First-principles data

When an Au adatom on Ni(100) is calculated with RPBE, the distance to the nearest Ni atom (at the easiest hop's saddle) is 2.50 Å, the height above the clean surface's outermost atom (at the easiest hop's saddle) is 2.12 Å, the Bader charge (at the easiest hop's saddle) is -0.30 e and the magnitude of its Hirshfeld spin moment (at the easiest hop's saddle) is 0.05 μB.